{"compound": "amorphous InGaZnO4 surface with OH at an areal density of 6.9 nm⁻²", "system": "Si atom (in H3OSi; bonded to 2 H and O, and to O of the surface) of the adsorbed product of the step O-SiH3* + H2O → O-SiH2(OH)* + H2 (earlier: SiH3(NiPr2) binds at O-H and loses NiPr2 as HNiPr2), adsorption density 0.86 nm⁻²", "method": "PBEsol ΔSCF on r²SCAN+rVV10 geometries", "remark": "not checked against measurements; one small patch, and a learned potential made the glass; the surface is metastable, as it has a lower form; the product may have lower forms", "shift in Si 2p3/2 binding energy from that of Si bonded to 3 H and N in SiH3(NiPr2) vapor [eV]": -0.32}
{"compound": "bare (110) face of RuAl", "system": "Si atom (in H4NSi3; bonded to 2 H and N, and to Ru of the surface) of reacted trisilylamine (split into H4NSi3 (on Al and Ru) and 5 × H (on Ru)), adsorption density 1.00 nm⁻²", "method": "r²SCAN ΔSCF on r²SCAN+rVV10 geometries", "remark": "not checked against measurements; other products may be lower", "Si 2p3/2 binding energy shift relative to Si bonded to 3 H and N in gas-phase SiH3(NSi2H6), with the work function of the adsorbate-free surface added [eV]": -3.09, "initial-state part of the Si 2p3/2 shift (relative to Si bonded to 3 H and N in gaseous SiH3(NSi2H6), after adding the adsorbate-free surface's work function) [eV]": -0.18, "final-state (screening) part of the Si 2p3/2 shift (relative to Si bonded to 3 H and N in gaseous SiH3(NSi2H6), after adding the adsorbate-free surface's work function) [eV]": -2.91}
{"compound": "α-cristobalite SiO2(101) with 4.9 single silanols per nm²", "system": "Si atom (in H5HfO3Si; bonded to 3 H and O) of the adsorbed product of the step Hf-O-H* + SiH3(NiPr2) → Hf-O-SiH3* + HNiPr2 (earlier: HfCl4 binds at O-H and loses Cl as HCl, then H2O replaces the grafted group's Cl with OH, releasing HCl (three times)), coverage 0.61 per nm²", "method": "PBEsol ΔSCF on r²SCAN+rVV10 geometries", "remark": "not checked against measurements; the product may have lower forms", "shift in Si 2p3/2 binding energy from that of Si bonded to 3 H and N in SiH3(NiPr2) vapor [eV]": 0.67}
{"compound": "amorphous HfO2 with 6.7 OH per nm²", "system": "Si atom (in Cl5Si2; bonded to 2 Cl and Si, and to O of the surface) of reacted Si2Cl6 (split into Cl5Si2 (on O) and Cl (with no bond to the surface)), coverage 0.84 per nm²", "method": "PBEsol ΔSCF on r²SCAN+rVV10 geometries", "remark": "not checked against measurements; one small patch, and a learned potential made the glass; other products may be lower", "Si 2p3/2 core-level shift with respect to Si bound to 3 Cl and another Si in gaseous Si2Cl6 [eV]": -2.32}
{"compound": "clean (010) face of orthorhombic NiSi (Pnma, shortest axis b)", "system": "Si atom (bonded to 4 H, and to 2 Ni of the surface) of intact adsorbed SiH4, adsorption density 0.89 nm⁻²", "method": "RPBE ΔSCF on r²SCAN+rVV10 geometries", "remark": "not checked against measurements; the thin slab distorts; the surface is metastable, as it has a lower form; at best metastable, as a reacted form is lower", "work-function-corrected Si 2p3/2 binding energy shift vs. Si with 4 bonded H neighbours in SiH4 vapour (Φ of the adsorbate-free surface added) [eV]": -2.37}
{"compound": "p(2×1)-O/Mo(110) (0.5 ML, threefold hollow)", "system": "Si atom (in C2H8NSi; bonded to 2 H and N, and to O of the surface) of reacted SiH3(NMe2) (split into C2H8NSi (on Mo and O) and H (on Mo)), adsorption density 0.89 nm⁻²", "method": "PBEsol ΔSCF on r²SCAN+rVV10 geometries", "remark": "not checked against measurements; other products may be lower", "core-level Si 2p3/2 binding-energy shift (relative to Si bonded to 3 H and N in gaseous SiH3(NMe2), after adding the adsorbate-free surface's work function) [eV]": 0.14}
{"compound": "Ir(111)-(2×2) with 0.25 ML of O in fcc sites", "system": "Si atom (in H4NSi3; bonded to H and N, and to O and Ir of the surface) of reacted trisilylamine (split into H4NSi3 (on Ir and O) and 5 × H (on Ir)), adsorption density 0.98 nm⁻²", "method": "r²SCAN ΔSCF on r²SCAN+rVV10 geometries", "remark": "not checked against measurements; other products may be lower", "Si 2p3/2 binding energy shift relative to Si bonded to 3 H and N in gas-phase SiH3(NSi2H6), with the work function of the adsorbate-free surface added [eV]": -1.08, "initial-state part of the Si 2p3/2 shift (relative to Si bonded to 3 H and N in gaseous SiH3(NSi2H6), after adding the adsorbate-free surface's work function) [eV]": 1.60, "final-state (screening) part of the Si 2p3/2 shift (relative to Si bonded to 3 H and N in gaseous SiH3(NSi2H6), after adding the adsorbate-free surface's work function) [eV]": -2.68}
{"compound": "bare (100) face of TiN", "system": "Si atom (bonded to 4 F, and to N of the surface) of intact adsorbed SiF4, adsorption density 0.86 nm⁻²", "method": "r²SCAN ΔSCF on r²SCAN+rVV10 geometries", "remark": "not checked against measurements", "work-function-corrected Si 2p3/2 binding energy shift vs. Si with 4 bonded F neighbours in SiF4 vapour (Φ of the adsorbate-free surface added) [eV]": -4.98, "silicon 2p3/2 chemical shift (initial-state part, relative to silicon bonded to 4 F in SiF4 vapour, after adding the work function of the surface without adsorbates) [eV]": -1.30, "screening contribution to the Si 2p3/2 binding energy shift with respect to Si bound to 4 F in gaseous SiF4, with the work function of the adsorbate-free surface added [eV]": -3.68}
{"compound": "NH2- and NH-covered beta-phase Si3N4(0001) (6.0 and 6.0 per nm², respectively)", "system": "Si atom (in C5H13O2Si; bonded to 2 O and C, and to N of the surface) of the adsorbed product of the step N-H* + Si(nPr)(OMe)3 → N-Si(nPr)(OMe)2* + MeOH, adsorption density 0.67 nm⁻²", "method": "PBEsol ΔSCF on r²SCAN+rVV10 geometries", "remark": "not checked against measurements; the product may have lower forms", "core-level Si 2p3/2 binding-energy shift (relative to Si bonded to 3 O and C in gaseous Si(nPr)(OMe)3) [eV]": -1.56}
{"compound": "clean Si(100)-p(2×2) surface with asymmetric dimers", "system": "Si atom (in F3Si; bonded to 3 F, and to Si of the surface) of reacted SiF4 (split into F3Si (on Si) and F (on Si)), adsorption density 0.85 nm⁻²", "method": "PBEsol ΔSCF on r²SCAN+rVV10 geometries", "remark": "not checked against measurements; other products may be lower", "Si 2p3/2 core-level shift with respect to Si bound to 4 F atoms in gaseous SiF4 [eV]": -3.93}
{"compound": "clean (0001) face of Al2O3 in the alpha phase", "system": "Si atom (bonded to 2 H and 2 Cl) of intact adsorbed SiH2Cl2, adsorption density 0.73 nm⁻²", "method": "HSE06 ΔSCF on r²SCAN+rVV10 geometries", "remark": "not checked against measurements; at best metastable, as a reacted form is lower", "Si 2p3/2 BE shift relative to gas-phase SiH2Cl2 (Si bonded to 2 H and 2 Cl) [eV]": -0.19}
{"compound": "bare (110) face of GaAs", "system": "Si atom (bonded to N and 3 C) of intact adsorbed SiMe3(NMe2), adsorption density 0.74 nm⁻²", "method": "r²SCAN ΔSCF on r²SCAN+rVV10 geometries", "remark": "not checked against measurements", "Si 2p3/2 core-level shift relative to Si bonded to N and 3 C in gas-phase SiMe3(NMe2) [eV]": 0.41, "initial-state part of the Si 2p3/2 shift (relative to Si bonded to N and 3 C in gaseous SiMe3(NMe2)) [eV]": 1.72, "final-state (screening) part of the Si 2p3/2 shift (relative to Si bonded to N and 3 C in gaseous SiMe3(NMe2)) [eV]": -1.31}
{"compound": "clean Cu(111)", "system": "Si atom (bonded to 3 C and Cl) of intact adsorbed SiMe3Cl, adsorption density 1.14 nm⁻²", "method": "r²SCAN ΔSCF on r²SCAN+rVV10 geometries", "remark": "not checked against measurements; the hole is probably overscreened in this small cell", "Si 2p3/2 XPS chemical shift vs. Si bonded to 3 C and Cl in TMCS vapor with the work function of the adsorbate-free surface added [eV]": -0.58, "final-state (screening) part of the Si 2p3/2 shift (relative to Si bonded to 3 C and Cl in gaseous SiMe3Cl, after adding the adsorbate-free surface's work function) [eV]": -1.67}
{"compound": "clean Ru(0001)", "system": "Si atom (bonded to C and 3 Cl) of intact adsorbed Si(nPr)Cl3, adsorption density 0.99 nm⁻²", "method": "PBEsol ΔSCF on r²SCAN+rVV10 geometries", "remark": "not checked against measurements; at best metastable, as a reacted form is lower", "core-level Si 2p3/2 binding-energy shift (relative to Si bonded to C and 3 Cl in gaseous Si(nPr)Cl3, after adding the adsorbate-free surface's work function) [eV]": -1.10}
{"compound": "Si0.5Ge0.5(100)-(2×1), with one H on each dimer atom", "system": "Si atom (in ClH2Si; bonded to 2 H and Cl, and to Si of the surface) of the adsorbed product of the step Si-H* + SiH2Cl2 → Si-SiH2Cl* + HCl, coverage 0.82 per nm²", "method": "r²SCAN ΔSCF on r²SCAN+rVV10 geometries", "remark": "not checked against measurements; one random arrangement of the alloy; the product may have lower forms", "Si 2p3/2 BE shift relative to gas-phase SiH2Cl2 (Si bonded to 2 H and 2 Cl) [eV]": -3.28, "ΔE_initial(Si 2p3/2) relative to Si bonded to 2 H and 2 Cl in SiH2Cl2(g) [eV]": -1.05, "Si 2p3/2 final-state shift with respect to Si bonded to 2 H and 2 Cl in the free SiH2Cl2 molecule [eV]": -2.23}
{"compound": "clean Rh(111)", "system": "Si atom (bonded to 3 Cl and Si; one of 2 alike) of intact adsorbed Si2Cl6, adsorption density 1.01 nm⁻²", "method": "RPBE ΔSCF on r²SCAN+rVV10 geometries", "remark": "not checked against measurements; at best metastable, as a reacted form is lower", "work-function-corrected Si 2p3/2 BE shift (adsorbate-free surface Φ added) relative to Si bonded to 3 Cl and Si in gas-phase Si2Cl6 [eV]": -1.77}